Computed values

With revTPSS, we obtain for trigonal MgI2O6 [No. 143] a calculated band gap Eg of 3.01 eV.